Density: calculated and measured

chlorothionite K2Cu(SO4)Cl2. Calculations give 2.67 g/cm³ with r²SCAN+U and 2.66 g/cm³ with r2SCAN. Measurements give 2.67 g/cm³ (chlorothionite, synthetic, specific gravity).

TaCl4 (C2/m). Calculations give 4.435 g/cm³ with PBE+D3(BJ), 4.43 g/cm³ with r²SCAN+rVV10 and 4.09 g/cm³ with r2SCAN. Experiment gives 4.35 g/cm³ (monoclinic) and 4.32 g/cm³ (monoclinic, X-ray density).

orthorhombic TlO4Cl (Pnma). Calculations give 4.659 g/cm³ with HSE06. In the lab it is 4.89 g/cm³ (orthorhombic) and 4.8 g/cm³ (orthorhombic).

U6Mn (I4/mcm). Calculations give 17.97 g/cm³ with r2SCAN. Measurements give 17.8 g/cm³.

NaCl-type PrN. Calculations give 7.25 g/cm³ with r2SCAN, 7.21 g/cm³ with PBE and 7.32 g/cm³ with r²SCAN+rVV10. Experiment gives 7.49 g/cm³ (X-ray density) and 7.46 g/cm³ (rock salt).

MgIn2S4 (Fd-3m). Calculations give 4.04 g/cm³ with HSE06, 4.079 g/cm³ with PBEsol and 3.93 g/cm³ with PBE. In the lab it is 4.132 g/cm³ (spinel, X-ray density).

(NH4)2Fe(SO4)2·6H2O (P21/c). Calculations give 1.96 g/cm³ with r²SCAN+U+rVV10. Experiment gives 1.865 g/cm³ (298 K), 1860 kg/m³, or 1.86 g/cm³ (293 K) and 1.864 g/cm³ (given as specific gravity).

CrB-type VB. Calculations give 5.792 g/cm³ with PBEsol, 5.72 g/cm³ with r2SCAN and 5.65 g/cm³ with PBE. Experiment gives 5.6 g/cm³.

AgBC4N4 (P-43m). Calculations give 1.913 g/cm³ with HSE06, 1.95 g/cm³ with r2SCAN and 2.013 g/cm³ with PBEsol. In the lab it is 1.964 g/cm³ (cubic, X-ray density).

PbCrO4 (Pnma). Calculations give 6.4 g/cm³ with r²SCAN+rVV10, 5.928 g/cm³ with PBEsol and 6.09 g/cm³ with r2SCAN. Experiment gives 6.21 g/cm³ (orthorhombic).

BaZnSnS4 (Fdd2). Calculations give 3.93 g/cm³ with r2SCAN and 4.03 g/cm³ with r²SCAN+rVV10. Measurements give 3.84 g/cm³ (orthorhombic, directly measured, not X-ray), 3.99 g/cm³ (calculated from lattice parameters) and 4.019 g/cm³ (orthorhombic, calculated from X-ray cell).

AgGaTe2 (I-42d). Calculations give 5.68 g/cm³ with PBE, 6.206 g/cm³ with LDA and 6.024 g/cm³ with PBEsol. In the lab it is 6.05 g/cm³ (chalcopyrite, X-ray) and 6.08 g/cm³ (chalcopyrite, 298 K).